Within r²SCAN molecular dynamics, the recoil ejection of Cu from the surface of initially clean Cu(111) surface with O at a coverage of 4.6 × 10¹⁴ cm⁻² (kick along the outward normal to the Cu atom, which has 9 Cu-Cu and 1 Cu-O bonds to the surface and lies 1.10 Å below the highest atom, 0.66 nm² cell at 0 K, one trajectory after a recoil of 6.947 eV) is found to have a force pulling the Cu back (at 13.01 fs) of 1.70 eV/Å, a force pulling the Cu back (at 23.59 fs) of 1.11 eV/Å, a force pulling the Cu back (at 36.99 fs) of 1.62 eV/Å, a force pulling the Cu back (at 49.1 fs) of 1.82 eV/Å, a force pulling the Cu back (at 65.36 fs) of 1.72 eV/Å and a force pulling the Cu back (at 83.3 fs) of 1.60 eV/Å.